Calculated properties

r²SCAN predicts that Na2InGaO4 (space group P2/m) has an electrons per atom (filled shells, In 5s) of 0.5, a band centre from the valence band top (filled shells, In 5s) of -4.37 eV, an electrons per atom (filled shells, In 5p) of 0.7, a band centre from the valence band top (filled shells, In 5p) of -2.69 eV, an electrons per atom (filled shells, Ga 4s) of 0.6 and a band centre from the valence band top (filled shells, Ga 4s) of -4.93 eV.

r²SCAN predicts that intermetallic Y5RuIn4 (space group P4/mmm) has an electrons per atom (filled shells, In 5p) of 2.2 and a band centre from the Fermi level (filled shells, In 5p) of -2.15 eV.

r²SCAN predicts that LaAcN2 (space group R-3m) has an electrons per atom (filled shells, La 5d) of 1.5, a band centre from the valence band top (filled shells, La 5d) of -1.72 eV, an electrons per atom (filled shells, La 4f) of 0.2, a band centre from the valence band top (filled shells, La 4f) of -1.26 eV, an electrons per atom (filled shells, Ac 6d) of 1.4 and a band centre from the valence band top (filled shells, Ac 6d) of -1.78 eV.

r²SCAN predicts that SrPdCu (space group P-6m2) has an electrons per atom (filled shells, Pd 4d) of 9.7, a band centre from the Fermi level (filled shells, Pd 4d) of -2.73 eV, an electrons per atom (filled shells, Cu 3d) of 9.8 and a band centre from the Fermi level (filled shells, Cu 3d) of -2.59 eV.

r²SCAN predicts that SrCu4AsP2 (space group P4/mmm) has an electrons per atom (filled shells, Cu 3d) of 9.7, a band centre from the Fermi level (filled shells, Cu 3d) of -3.27 eV, an electrons per atom (filled shells, As 4s) of 1.7, a band centre from the Fermi level (filled shells, As 4s) of -11.86 eV, an electrons per atom (filled shells, As 4p) of 4.4 and a band centre from the Fermi level (filled shells, As 4p) of -4.01 eV.

r²SCAN predicts that the barium gold germanide BaAuGe2 (space group Cmcm) has an electrons per atom (filled shells, Ba 5p) of 6.0, a band centre from the Fermi level (filled shells, Ba 5p) of -13.98 eV, an electrons per atom (filled shells, Au 5d) of 9.6, a band centre from the Fermi level (filled shells, Au 5d) of -5.06 eV, an electrons per atom (filled shells, Ge 4s) of 1.6 and a band centre from the Fermi level (filled shells, Ge 4s) of -8.45 eV.

r²SCAN predicts that the lithium zinc tungsten oxide Li2ZnW2O8 (space group P-1) has an electrons per atom (filled shells, Zn 3d) of 9.9, a band centre from the valence band top (filled shells, Zn 3d) of -4.11 eV, an electrons per atom (filled shells, W 5d) of 3.1, a band centre from the valence band top (filled shells, W 5d) of -4.29 eV, an electrons per atom (filled shells, O 2p) of 4.9 and a band centre from the valence band top (filled shells, O 2p) of -2.62 eV.

r²SCAN predicts that MgHfCu2 (space group Fm-3m) has an electrons per atom (filled shells, Hf 5d) of 3.7, a band centre from the Fermi level (filled shells, Hf 5d) of -2.12 eV, an electrons per atom (filled shells, Cu 3d) of 9.7 and a band centre from the Fermi level (filled shells, Cu 3d) of -3.37 eV.

r²SCAN predicts that BaCa(CO3)2 (space group C2/c) has an electrons per atom (filled shells, Ba 5p) of 6.0, a band centre from the valence band top (filled shells, Ba 5p) of -10.67 eV, an electrons per atom (filled shells, C 2p) of 1.4, a band centre from the valence band top (filled shells, C 2p) of -5.93 eV, an electrons per atom (filled shells, O 2p) of 4.9 and a band centre from the valence band top (filled shells, O 2p) of -3.12 eV.

r2SCAN+U predicts that the cesium iron oxide Cs9Fe2O8 (space group C2/c) has an electrons per atom (filled shells, Cs 5p) of 5.9, a band centre from the Fermi level (filled shells, Cs 5p) of -9.00 eV, an electrons per atom (filled shells, Fe 3d) of 5.8, a band centre from the Fermi level (filled shells, Fe 3d) of -4.96 eV, an electrons per atom (filled shells, O 2p) of 5.3 and a band centre from the Fermi level (filled shells, O 2p) of -1.96 eV.

r²SCAN gives Zr3ZnIn (space group P21/m) an electrons per atom (filled shells, In 5p) of 2.6 and a band centre from the Fermi level (filled shells, In 5p) of -2.26 eV.

r²SCAN predicts that CmSiO4 (space group I4_1/amd) has an electrons per atom (filled shells, Cm 6d) of 1.3, a band centre from the Fermi level (filled shells, Cm 6d) of -3.24 eV, an electrons per atom (filled shells, Cm 5f) of 6.9, a band centre from the Fermi level (filled shells, Cm 5f) of -1.25 eV, an electrons per atom (filled shells, Si 3p) of 0.8 and a band centre from the Fermi level (filled shells, Si 3p) of -4.10 eV.

r²SCAN predicts that HfPdCu (space group P4/nmm) has an electrons per atom (filled shells, Hf 5d) of 3.1, a band centre from the Fermi level (filled shells, Hf 5d) of -2.84 eV, an electrons per atom (filled shells, Pd 4d) of 9.2, a band centre from the Fermi level (filled shells, Pd 4d) of -3.71 eV, an electrons per atom (filled shells, Cu 3d) of 9.7 and a band centre from the Fermi level (filled shells, Cu 3d) of -3.50 eV.

r2SCAN+U gives Bi4CoFe3O8(AsO4)4 (space group P-1) an electrons per atom (filled shells, O 2p) of 5.0 and a band centre from the Fermi level (filled shells, O 2p) of -3.23 eV.

r2SCAN+rVV10 predicts that C18H14Br4 (space group P-1) has an electrons per atom (filled shells, C 2p) of 3.1, an electrons per atom (filled shells, H 1s) of 0.7, a band centre from the valence band top (filled shells, H 1s) of -5.55 eV, an electrons per atom (filled shells, Br 4p) of 5.0 and a band centre from the valence band top (filled shells, Br 4p) of -2.02 eV.

r²SCAN gives Li2La3Pb4 (space group C2/m) an electrons per atom (filled shells, La 5d) of 2.1, a band centre from the Fermi level (filled shells, La 5d) of -1.72 eV, an electrons per atom (filled shells, La 4f) of 0.1, a band centre from the Fermi level (filled shells, La 4f) of -1.20 eV, an electrons per atom (filled shells, Pb 6s) of 1.5 and a band centre from the Fermi level (filled shells, Pb 6s) of -8.52 eV.